Computed values

DFT-r2SCAN predicts that MgCN₂ (magnesium cyanamide) (Pnma, No. 62) has an energy separation ΔE to the next valence band of 0.00 eV.

DFT-r2SCAN gives NaEuP₃O₉ (P1̄, No. 2) an electron effective mass at 14° from the a axis of 0.48 m₀, an electron mass 21° off the [11̄1̄] direction of 0.51 m₀ and a conduction-band effective mass 20° off the ac-plane normal of 0.57 m₀.

DFT-r2SCAN predicts that TaRh₅In₄ intermetallic (P4/mmm, No. 123) has a calculated band gap with SOC of 0.00 eV.

DFT-r2SCAN predicts that NbAgIn₂ intermetallic (P4/mmm, No. 123) has a CIELAB lightness of 73, a CIELAB a* (+ red, − green) of -1, a b* value of 0.00 and a chroma (C*ab) of 1.